{"formula": "MgN3Ti2", "sg": "Immm", "xc": "r²SCAN", "volume per atom [Å3/atom]": 10}